Simulation summary

crystal & system & theory & remark & result \\
\hline
hydroxylated monoclinic ZrO$_{2}$($\bar{1}$11) with 4.5 bridging OH nm⁻² & reaction O-H* + RuO4 → O-RuO3(OH)*, 1.33 nm² cell & r2SCAN+rVV10 & other bonds change too & length of the new H-O bond in the product 0.96 Å; length of the new Ru-O bond in the product 2.18 Å \\
dried a-SiO$_{2}$ substrate with strained Si exposed at the surface and free OH at 1.4 groups/nm² & reaction O-H* + RuO4 → O-RuO3(OH)*, 1.45 nm² cell & r2SCAN+rVV10 & one patch of a glass that a learned potential made; the slab has a lower form & length of the new H-O bond in the product 0.97 Å; length of the new Ru-O bond in the product 2.01 Å \\
amorphous Al2O3 with 7.2 OH per nm² & reaction ethanedithiol → C2H5S2* + H* (by S-H scission; ethanedithiol = 1,2-ethanedithiol), 1.11 nm² cell & r2SCAN+rVV10 & one patch of a glass that a learned potential made; the slab has a lower form & length of the new H-O bond in the product 0.98 Å; length of the new S-Al bond in the product 2.26 Å \\
a-HfO$_{2}$ slab with 6.7 surface OH per nm² & reaction BuPO3H2 → PC4H10O3* + H* (BuPO3H2 = butylphosphonic acid), 1.19 nm² cell & r2SCAN+rVV10 & one patch of a glass that a learned potential made & length of the new H-O bond in the product 1.02 Å \\